Calculated properties

When alpha-quartz germanium oxide is calculated with r2SCAN, the energy above the convex hull is 58 meV per atom, the E_coh is 4.95 eV/atom and the D_calc is 4.26 g cm⁻³. When GeO2 (P3121) is measured, the cohesive energy is 4.9094 eV per atom (hexagonal, 0 K) and the density is 4.228 g/cm³ (hexagonal, α-quartz type).

We ran r2SCAN with HSE06 band edges on an oxygen vacancy in Ruddlesden-Popper Sr2HfO4 (Wyckoff site 4e at 0, 0, 0.16, growth conditions giving the lowest defect formation energy) (remark: further charges may be stable; The perfect crystal gains by a distortion that a defect or a carrier set off in another calculation, so it is probably unstable at 0 K, and these numbers are for the undistorted form) and found that its defect formation energy at mid-gap is -1.67 eV.

We ran r2SCAN on electron self-trapping in α-dimagnesium silicate (remark: no self-trapped carrier was found) and found that its stabilisation energy of the self-trapped state is 0.00 eV.

We ran HSE06 on substitutional tantalum on the hafnium site in orthorhombic-I hafnium dioxide (Pbca, orthorhombic) and found that its charge-state transition level (+/0) referenced to the VBM is 4.63 eV, its charge-state transition level (+/0) under the CBM is 1.34 eV, its charge-state transition level (0/-) referenced to the VBM is 5.15 eV and its charge-state transition level (0/-) under the CBM is 0.82 eV.

When the (101) surface of Mn5SiB2 (I4/mcm) (ending in B over Mn) is calculated with r2SCAN, the WF is 4.52 eV.

When substitutional fluorine on the tellurium site in Bi3SbTe6 (R-3m, rhombohedral) (site at 0 0 0, multiplicity 3, Wyckoff letter a) is calculated with r2SCAN+rVV10 with HSE06 band edges, the charge-state transition level (+/-) referenced to the VBM is 0.56 eV and the charge-state transition level (+/-) under the CBM is 0.15 eV.

When rhombohedral molybdenum diboride (10-11) (B-terminated, with B and Mo beneath) is calculated with r2SCAN, the WF is 5.06 eV.

We ran r2SCAN on dilute-limit As incorporation in ScGe (scandium monogermanide) (Cmcm, orthorhombic) (remark: it replaces Ge) and found that its solution energy at the solubility limit is 0.88 eV and its volume difference relative to the pure host is -0.1 Å³ per solute atom.